First-principles data

cubic SnRuMn₂ (F4̄3m) by SCAN -> net spin moment 2.00 μ_B/atom
GaB₃N₄ (P4̄3m) by LDA -> conduction-band effective mass 0.53 m₀